DFT results

PET-OMAD-S (machine-learned potential) predicts that Al7P3As4 in R3m has a single-crystal elastic constant C44 of 33.91 GPa, a VRH Poisson's ratio of 0.277, a Vickers hardness (empirical model) of 5.861 GPa, a polycrystalline P-wave velocity of 6.304 km/s, a polycrystalline transverse sound velocity of 3.503 km/s and a Debye temperature from elastic constants of 415.8 K. PET-OMAD-S (machine-learned potential) predicts that SrScSb in P4/nmm has a single-crystal elastic constant C44 of 27.17 GPa, a VRH Poisson's ratio of 0.224, a polycrystalline P-wave velocity of 4.089 km/s, a polycrystalline transverse sound velocity of 2.439 km/s and a Debye temperature from elastic constants of 261.8 K. PET-OMAD-S (machine-learned potential) gives Bi4Mg5Sr in P-3m1 a single-crystal elastic constant C44 of 19.15 GPa, a VRH Poisson's ratio of 0.284, a polycrystalline P-wave velocity of 3.198 km/s, a polycrystalline transverse sound velocity of 1.755 km/s and a Debye temperature from elastic constants of 188.7 K. PET-OMat-S+D3(BJ) (machine-learned potential) predicts that TaKSe2 in P-6m2 has a single-crystal elastic constant C44 of 42.73 GPa, a VRH Poisson's ratio of 0.236, a polycrystalline P-wave velocity of 4.309 km/s, a polycrystalline transverse sound velocity of 2.532 km/s and a Debye temperature from elastic constants of 298.3 K. SevenNet-l3i5+D3(BJ) (machine-learned potential) predicts that Sr2CsO6I in R-3 has a single-crystal elastic constant C44 of 20.25 GPa, a VRH Poisson's ratio of 0.304, a polycrystalline P-wave velocity of 4.152 km/s, a polycrystalline transverse sound velocity of 2.204 km/s and a Debye temperature from elastic constants of 280.7 K. rVV10+U gives ErPtP in F-43m a single-crystal elastic constant C44 of 17.13 GPa, a maximum local spin moment of 3.014 Bohr magnetons, a VRH Poisson's ratio of 0.416, a polycrystalline P-wave velocity of 3.573 km/s, a polycrystalline transverse sound velocity of 1.354 km/s and a Debye temperature from elastic constants of 165.5 K. PET-OMat-S (machine-learned potential) gives IrTiCa in P4/nmm a single-crystal elastic constant C44 of 22.80 GPa, a VRH Poisson's ratio of 0.339, a polycrystalline P-wave velocity of 3.612 km/s, a polycrystalline transverse sound velocity of 1.781 km/s and a Debye temperature from elastic constants of 211.1 K. GGA-PBEsol predicts that PbB2S4 in I422 has a single-crystal elastic constant C44 of 25.23 GPa, a maximum phonon frequency at Γ (simulation cell) of 779.0 1/cm, a VRH Poisson's ratio of 0.273, a polycrystalline P-wave velocity of 4.456 km/s, a polycrystalline transverse sound velocity of 2.491 km/s and a Debye temperature from elastic constants of 311.0 K. GFN1-xTB (tight binding) predicts that ordered AlP0.8Sb0.2 in I-4m2 has a single-crystal elastic constant C44 of 17.48 GPa, a VRH Poisson's ratio of 0.353, a Vickers hardness (empirical model) of 3.508 GPa, a polycrystalline P-wave velocity of 5.970 km/s, a polycrystalline transverse sound velocity of 2.847 km/s and a Debye temperature from elastic constants of 340.0 K. MACE-MPA-0 (machine-learned potential) gives Be2BaSb2 in I4/mmm (remark: doubtful: the cell is unstable against strain in DFT) a single-crystal elastic constant C44 of 2.95 GPa and a VRH Poisson's ratio of 0.416. GGA-PBEsol gives NbNiCo4 in F-43m a single-crystal elastic constant C44 of 99.08 GPa, a maximum local spin moment of 1.019 Bohr magnetons, a VRH Poisson's ratio of 0.314, a polycrystalline P-wave velocity of 6.172 km/s, a polycrystalline transverse sound velocity of 3.211 km/s and a Debye temperature from elastic constants of 474.3 K. PET-MAD-S 1.6+D3(BJ) (machine-learned potential) predicts that Ga2S5 in I4/m has a single-crystal elastic constant C44 of 25.91 GPa, a VRH Poisson's ratio of 0.158, a polycrystalline P-wave velocity of 4.736 km/s, a polycrystalline transverse sound velocity of 3.018 km/s and a Debye temperature from elastic constants of 361.6 K.